First-principles data

CH3OH adsorbed on Ni/Si-terminated NiSi(010) (axes b < a < c) was studied in rev-vdW-DF2 (remark: this method missed its lab check on binding energies), where its harmonic free energy of adsorption at 10 Pa (200 °C) equals 0.32 eV, its harmonic free energy of adsorption at 10 Pa (300 °C) equals 0.56 eV and its harmonic free energy of adsorption at 10 Pa (400 °C) equals 0.80 eV.
Within r²SCAN, polar o-HfO2 co-doped with cation-site Nb (6.25%) and anion-site N (3.12%) (no applied stress, one SQS realization with cell contents Hf30Nb2O62N2) is found to have a mean static permittivity (at fixed strain) of 23.1, a static permittivity along the long axis a (at fixed strain) of 19.7, a static permittivity along b (at fixed strain) of 25.2 and a static permittivity along the polar axis c (at fixed strain) of 24.3.
Within TASK, interstitial H near the interface of Al2O3 on Si(001) (0.2 Å into the Si from interface 2, the lower (001) face of Si against Al2O3, bonded to 1 O at charge +1, bonded to 1 Si at charge -1) (remark: one site in one model; one charge is only metastable; not converged with the cell's size; its depth differs with its charge; the same calculation in HSE06 missed its lab check) is found to have a transition level above valence band of Si (+1/-1) of -0.01 eV.
Within optB88-vdW//r2SCAN+rVV10, the reaction Hhfac → C5HF6O2* + H* (by C-H scission; Hhfac = hexafluoroacetylacetone (enol)) on Ru(0001) (clean surface) (lateral cell area: 1.01 nm²) (remark: r2SCAN+rVV10 missed its lab check on barriers) is found to have an activation barrier (from the adsorbed state) of 0.76 eV and a transition-state energy (relative to the separated reactants) of -1.46 eV.
A pair made of H at an interstitial site and a Ga dopant on a Si site in quartz (SiO2) [P3_221] (charge +1, spin 1/2, about C1 symmetry, nucleus: Si with 4 O at 1.60 to 1.64 Å, 3.86 Å from the atom with the most spin) was studied in HSE06 (remark: HSE06, which gave the structure, may spread the hole too far; the isotropic part lacks core polarization), where its isotropic ²⁹Si hyperfine coupling a equals 4.29 MHz and its axial ²⁹Si hyperfine coupling b (A∥ = a + 2b) equals -0.48 MHz.
gaseous IrF2(NH2)⁺ (doublet, cation of: amidodifluoroiridium) was studied in PBE0-D3(BJ)//ωB97X-D3(BJ), where its electronic energy of the quartet relative to the doublet equals 0.57 eV.
Within r2SCAN ΔSCF on r2SCAN+rVV10 geometries, a Mg atom (bonded to 4 C, and to 4 Cu of the surface) of intact adsorbed MgCp2 on bare Cu(111) slab (θ = 1.14 nm⁻²) (remark: its lab check passed, but had no case like this; partly dissociated, with a bond stretched by over 18%; its calibration, in a metal, may not carry over; at best metastable, as a reacted form is lower) is found to have a core-level Mg 2p3/2 binding energy (from the Fermi level, calibrated to one measured line) of 50.02 eV.
Within ωB97M-V/SMD//B3LYP-D4 with no outer waters, the aqueous conversion of [Hf(NO3)(OH)(H2O)5]²⁺ (dodecahedral, singlet, ligand bound by 2 O) to [Hf(NO3)(OH)(H2O)6]²⁺ (tricapped trigonal prismatic, singlet, ligand bound by 2 O) (balanced by liquid water; ligand, in any protonation state: nitrate) (remark: not checked against measurements) is found to have a standard Gibbs energy change at 25 °C of 12.5 kJ/mol.
Within CCSD(T)//ωB97X-D3(BJ), the gas-phase dissociative ionization e⁻ + YH2(NH2) → YH2⁺ + NH2 + 2 e⁻ (remark: not checked against measurements) is found to have a thermochemical threshold energy at 0 K of 10.61 eV.
Within HSE06, a Si dangling bond (backed by three Si, a model of the Pb1 centre) with added H near the interface of SiO2 on Si(001) (model 3) (1.1 Å into the Si from interface 1) (remark: one site in one model) is found to have a net spin moment (charge state 0) of 0.00 μB.
interstitial Cl in a stack of amorphous HfO2 between TiN(001) electrodes with 5.2 extra O per nm² (2.3 Å from the outermost electrode layer at interface 1, areal density 8.6×10¹³ cm⁻²) was studied in r²SCAN (remark: one site in one model; the defect moves or rebonds away from this site; includes a wider rearrangement of the stack; only its sign was checked against measurements), where its shift of the electron barrier (positive if the effective work function rises) equals -0.18 eV.
Within PBE0-D3(BJ)/SMD//B3LYP-D4, the aqueous oxidation of the Si-C bond of Si(OSiH3)3-CH3 (a cluster model of a low-k organosilicate) by H2O2 with F⁻ (microsolvated by 3 additional waters, 1 M etchant with its components preassociated, oxidation via a stepwise route) (remark: this method missed its lab check) is found to have a Gibbs energy of the reactant complex relative to the separated reactants (25 °C) of 26.9 kJ/mol, a Gibbs energy of the first transition state relative to the separated reactants (Si-O forms and H transfer, 25 °C) of 82.4 kJ/mol, a Gibbs energy of the intermediate relative to the separated reactants (adduct, 25 °C) of 77.3 kJ/mol, a Gibbs energy of the second transition state relative to the separated reactants (C-O forms, Si-C breaks, O-O breaks and H transfer, 25 °C) of 141.8 kJ/mol and a Gibbs energy of the product complex relative to the separated reactants (25 °C) of -307.5 kJ/mol.
Within r²SCAN, a Ga atom (bonded to 4 O; 3.38 Å from the defect) at interstitial H (charge -1; as H on metal; nearest metals Zn at 1.7 Å, Zn at 1.8 Å, Ga at 2.5 Å, Zn at 3.1 Å and Ga at 3.3 Å) in amorphous Ga-Zn-O with Ga:Zn = 1:1 (remark: such values missed their lab check; a learned potential made the glass; usually not the lowest form at this charge) is found to have a quadrupole coupling C_Q of ⁷¹Ga of -16.7 MHz and a field-gradient asymmetry η of 0.27.
Al [Fm-3m] (in shear on (001) along [110], other stresses relaxed) was studied in r²SCAN, where its true shear stress (at 1.4% shear strain) equals 0.67 GPa, its true shear stress (at 3.5% shear strain) equals 1.65 GPa, its true shear stress (at 7% shear strain) equals 3.23 GPa, its true shear stress (at 10.5% shear strain) equals 4.69 GPa, its true shear stress (at 14% shear strain) equals 5.78 GPa and its true shear stress (at 17.5% shear strain) equals 6.57 GPa.
surface decomposition of AlH(CH3)Cl* to AlH(CH3)* + Cl* on the Al termination of Al3Ta(110) was studied in optB88-vdW//rev-vdW-DF2 (remark: the same calculation in rev-vdW-DF2 missed its lab check; the top lies below the separated reactants or products), where its activation barrier from the adsorbed reactant equals 0.40 eV and its energy of the transition state relative to the gas-phase reactant equals -1.57 eV.
Within HSE06 on r2SCAN+rVV10 geometries, Al-doped α-PbO2-type TiO2 (2 Al_Ti + 1 V_O per 16 f.u.) (a single unstressed quasi-random cell) (remark: the same calculation in r2SCAN+rVV10 missed its lab check; these methods wrongly put other TiO2 phases below rutile; the α-PbO2-type cell's phonons weren't tested) is found to have an energy relative to the rutile phase of 36.1 meV per formula unit.
Within harmonic transition-state theory on rev-vdW-DF2, SiHI* ⟶ SiH* + I* at the Si-terminated (011) facet of RhSi (MnP structure type, lattice constants b < a < c) (remark: this method missed its lab check on barriers) is found to have a log10 of the forward rate constant in s⁻¹ (200 °C) of 10.0, a log10 of the forward rate constant in s⁻¹ (300 °C) of 10.5, a log10 of the forward rate constant in s⁻¹ (400 °C) of 10.8 and a log10 of the backward rate constant in s⁻¹ (300 °C, per site at unit coverages) of 10.4.
Within harmonic transition-state theory on r2SCAN+rVV10//rev-vdW-DF2, the reaction Co(EtCp)2* + H* → Co(EtCp)* + EtCpH* on Al/Co-terminated CoAl(110) (EtCpH: 1-ethylcyclopentadiene) (remark: the same calculation in rev-vdW-DF2 missed its lab check on barriers; the energy of spin polarization is rev-vdW-DF2's; may be too high, as its change with spin is borrowed; DFT didn't follow the whole path; the slab's lower magnetic state isn't used) is found to have a log10 of the forward rate constant in s⁻¹ (200 °C, per site at unit coverages) of -2.1, a log10 of the forward rate constant in s⁻¹ (300 °C, per site at unit coverages) of 0.6, a log10 of the forward rate constant in s⁻¹ (400 °C, per site at unit coverages) of 2.5 and a log10 of the backward rate constant in s⁻¹ (300 °C, per site at unit coverages) of -8.0.
Within optB88-vdW//rev-vdW-DF2, a (201)-oriented surface of HfSi [Pnma] (outer planes as cut: HfSi/Hf/Hf/HfSi at depths of 0.0/0.6/0.7/1.3 Å, axes: 6.9 × 3.8 × 5.2 Å) (remark: not checked against measurements) is found to have a surface energy (at mid-range chemical potentials) of 2.6 J/m².
gaseous In(AsH3)⁺ (singlet, cation of: (arsine)indium) was studied in ωB97X-D3(BJ), where its In-As distance equals 3.002 Å.
Within ωB97M-V//ωB97X-D3(BJ), the gas-phase dissociation ZnCl(iPr-amd)⁻ → ZnCl⁻ + iPr-amd (iPr-amd: N,N'-diisopropylacetamidinato) (remark: not checked against measurements) is found to have a dissociation energy at 0 K of 1.79 eV.
A native Zn interstitial in InGaZnO4 [P2/m] (cation-ordered structure, lowest-energy configuration for each charge state) was studied in HSE06 (remark: the same atoms are lower as another defect; not checked against measurements), where its relaxation volume (charge +2, Fermi level at the valence band top) equals 21.1 Å³, its relaxation volume (charge +2, Fermi level at the conduction band bottom) equals 28.4 Å³, its slope of the formation energy with tensile biaxial strain in the (001) plane (charge +2, Fermi level at the valence band top) equals 194 meV/% and its slope of the formation energy with tensile strain under uniaxial stress along [100] (charge +2, Fermi level at the valence band top) equals 20 meV/%.
IrIn3 [Pnma] (relaxed using the r2SCAN functional, c the shortest axis and b the longest) was studied in HSE06, where its ballistic conductance per area (across the (111) plane) equals 0.331 ×10¹⁵ S/m².
thermal ABC-type ALD of NiAl (A = Ni(PF3)4, B = Al(CH3)2Cl, C = H2) on Al/Ni-terminated NiAl(110) (doses: 10 Pa for 2 s then 100 Pa for 10 s then 100 Pa for 10 s, with 5 s purges) was studied in a mean-field microkinetic model on RPBE//rev-vdW-DF2 (worse than guessing on published processes) (remark: this model missed its lab check; saturation is unsure, as dense layers rebuild the surface; no growth of NiAl, with solid C favoured; that may be false, as this functional puts deposition too far uphill), where its net Al growth per cycle (300 °C) equals 0.00 atoms/nm² and its net Ni growth per cycle (300 °C) equals 0.00 atoms/nm².